r2SCAN run on CaNiRuP₂ (I4̄m2) finished: electronic density of states at the Fermi level N(EF) = 0.32 per eV per atom
r2SCAN shifted to the HSE06 gap run on Pb(SCN)Cl (Pnma) finished: n(0) = 2.23, ε_inf = 4.99, real refractive index (589 nm) = 2.34, double refraction at long wavelengths = 0.420, birefringence value (Δn) at λ = 589 nm = 0.491, Abbe number = 15
r2SCAN+U run on NiRuSbO6 (P-31c) finished: n-type DOS effective mass = 5.3 m₀, effective density of states in the conduction band at 300 K = 3.1e+20 cm⁻³, energy separation to the next conduction band of the same spin = 0.00 eV, hole mass = 3.1 m₀, effective hole mass for density of states calculations = 4.4 m₀, effective density of states in the valence band at 300 K = 2.3e+20 cm⁻³
r2SCAN run on Nb₁₂ZnSn₃ (Pmmm) finished: σ_abs/V for a small spherical nanoparticle in water at λ = 400–700 nm = 12 μm²/μm³, σ_abs/V for a small spherical nanoparticle in water at λ = 700–1350 nm = 4.3 μm²/μm³